* C12F10 in Fdd2, B on C's site: the study of a defect (r2SCAN+rVV10, along one configuration coordinate) defect's Huang-Rhys factor 2.0, room-temperature width of the acceptor's emission band 0.48 eV
* Al2Zn2Se5 in C2, substitutional As impurity at the Se site: the study of a defect (r2SCAN, along one configuration coordinate) defect's Huang-Rhys factor 19.9, room-temperature width of the acceptor's emission band 0.40 eV
* AlGa2N3 in Cmc21, substitutional C impurity at the N site: the study of a defect (r2SCAN+rVV10, along one configuration coordinate) defect's Huang-Rhys factor 8.8, room-temperature width of the acceptor's emission band 0.50 eV
* Zn5Te4Se in P21, substitutional Sb impurity at the Te site: the study of a defect (r2SCAN, along one configuration coordinate) defect's Huang-Rhys factor 10.5, room-temperature width of the acceptor's emission band 0.25 eV
* AlPaBr6Cl2 in C2, Se on Br's site: the study of a defect (r2SCAN+rVV10, along one configuration coordinate) (remark: relaxed again to a volume 11% smaller than its try's) defect's Huang-Rhys factor 26.1
* TiGeO3 in R-3, N on O's site: the study of a defect (r2SCAN+rVV10, along one configuration coordinate) defect's Huang-Rhys factor 11.0, room-temperature width of the acceptor's emission band 0.54 eV
* CdMg2TeSe2 in Cmc21, substitutional Ag impurity at the Cd site: the study of a defect (r2SCAN+rVV10, along one configuration coordinate) defect's Huang-Rhys factor 12.1, room-temperature width of the acceptor's emission band 0.31 eV
* MgCd4S5 in I-4, P on S's site: the study of a defect (r2SCAN+rVV10, along one configuration coordinate) defect's Huang-Rhys factor 15.7, room-temperature width of the acceptor's emission band 0.36 eV